r2SCAN gives Hf₂TaWNi₂Si₆ (Cm, No. 8) a mean Ta-site bond distance (CN = 10) of 2.630 Å. r2SCAN predicts that Ta₃Si₅Ge (C2, No. 5) has a mean Ta-site bond distance (CN = 10) of 2.713 Å.